Calculated properties

We ran LDA on NiAs-type BaO (P6₃/mmc, no. 194) (-3% biaxial strain in the (11-20) plane) and found that its energy relative to the unstrained structure is 15.55 meV atom⁻¹ and its direction-averaged in-plane stress σip (positive for tension) is -4.030 GPa.
When the Ni-Cu-Sn compound NiCu₂Sn₄ (C2/m, no. 12) (+2% uniaxial strain along [001]) is calculated with OFR2, the near-Fermi-level density of states (DOS, window half-width ≈ 0.2 eV) is 0.366 states/eV per atom.
When Cd₃S₂Te (I4̄m2, no. 119) is calculated with PBEsol, the computed E_gap is 0.49 eV.
We ran MACE-MPA-0 (machine-learned potential) on Mg₂Cu₃S₄Te (R3m, no. 160) and found that its C44 is 6.23 GPa, its VRH Poisson's ratio is 0.393, its longitudinal acoustic velocity (polycrystalline average) is 4.145 km s⁻¹, its shear sound speed (polycrystalline) is 1.740 km s⁻¹ and its elastic Debye temperature θD is 209.8 K.